According to optB88-vdW//rev-vdW-DF2, MoO₂/Mo(321) (supercell area of 1.11 nm²) (remark: not checked against measurements; at best metastable in rev-vdW-DF2) has a mean adsorption energy per adsorbate (negative if bound) (9.0 per nm²) of -6.34 eV and a mean adsorption energy per adsorbate (negative if bound) (10.8 per nm²) of -5.57 eV.

According to RPBE//rev-vdW-DF2, CH₃/Ni₂Al₃(101̄1) adlayer system with Al termination (supercell area of 1.21 nm²) (remark: not checked against measurements) has a mean adsorption energy per adsorbate (negative if bound) (10.8 per nm²) of -1.31 eV.

According to r2SCAN+rVV10//rev-vdW-DF2, an adlayer of vtms on Al/Cu-terminated η2-CuAl(001) (axes b < c < a) (1.48 nm² cell, vtms: vinyltrimethylsilane, SiC5H12) (remark: not checked against measurements; the surface itself rearranges; a forced packing, past saturation) has a mean adsorption energy per adsorbate (negative if bound) (3.4 per nm²) of -0.81 eV.

At the r2SCAN+rVV10//rev-vdW-DF2 level, an adlayer of chd on Rh(100) (1.82 nm² cell, chd: 1,3-cyclohexadiene) (remark: not checked against measurements; a forced packing, past saturation) shows a mean adsorption energy per adsorbate (negative if bound) (3.3 per nm²) of -2.00 eV.

According to optB88-vdW//rev-vdW-DF2, N(CH₃)₃/θ-CuAl₂(101) (Al/Cu-terminated) (supercell area of 1.41 nm²) (remark: not checked against measurements) has a mean adsorption energy per adsorbate (negative if bound) (0.7 per nm²) of -1.10 eV, a mean adsorption energy per adsorbate (negative if bound) (1.4 per nm²) of -1.02 eV, a mean adsorption energy per adsorbate (negative if bound) (2.1 per nm²) of -0.92 eV and a mean adsorption energy per adsorbate (negative if bound) (2.8 per nm²) of -0.87 eV.

At the optB88-vdW//rev-vdW-DF2 level, 1,5-cyclooctadiene adsorbed as an adlayer on Ir(100) (1.86 nm² cell, cod: 1,5-cyclooctadiene) (remark: not checked against measurements; at best metastable in rev-vdW-DF2) shows a mean adsorption energy per adsorbate (negative if bound) (2.1 per nm²) of -2.38 eV.

According to optB88-vdW//rev-vdW-DF2, NO/Ti₅Si₃(0001), Si/Ti-terminated surface (supercell area of 1.44 nm²) (remark: not checked against measurements) has a mean adsorption energy per adsorbate (negative if bound) (2.1 per nm²) of -4.56 eV, a mean adsorption energy per adsorbate (negative if bound) (2.8 per nm²) of -4.09 eV and a mean adsorption energy per adsorbate (negative if bound) (3.5 per nm²) of -3.80 eV.